First-principles data

Within optB86b-vdW, Mn3N (P6322) (remark: not the ground state) is found to have a mean atomic volume of 9.6 Å³/atom.
rock-salt barium oxide (Fm-3m) (biaxial ε∥ = -2.4%, (001) plane) was studied in SevenNet-l3i5 (machine-learned potential), where its mean atomic volume equals 21.5 Å³/atom.